Computed values

VCr2 (I4/mmm) by PBEsol → Debye temperature Θ<sub>D</sub> from the average sound velocity 573.7 K
trigonal Pb<sub>2</sub>MnSc<sub>3</sub> (No. 164) by MACE-MPA-0 (machine-learned potential) → Debye temperature Θ<sub>D</sub> from the average sound velocity 178.9 K
orthorhombic ZnAg<sub>2</sub>SiSe<sub>4</sub> (No. 31) by PBEsol → Debye temperature Θ<sub>D</sub> from the average sound velocity 212.3 K, hole effective mass (harmonic mean over directions) 0.238 m0
orthorhombic Ga<sub>3</sub>CdRh<sub>2</sub> (No. 69) by PBEsol → Debye temperature Θ<sub>D</sub> from the average sound velocity 321.5 K